Crystal, Symmetry, System, Functional, Remark, E_surf [J/m²]
CoFe7, Fmmm, "(110) surface, thickness t = 7.9 Å", DFT (PBEsol), doubtful, 3.01
Br3Ce, P63/m, "(0001) surface, thickness t = 12.9 Å", DFT (PBEsol), -, 0.32
Mo3NiRu2, P-6m2, "(11-20) surface, thickness t = 6.8 Å", DFT (r2SCAN), -, 2.67
F6K3La, C2/m, "(010) surface, thickness t = 10.0 Å", hybrid DFT (HSE06), -, 0.27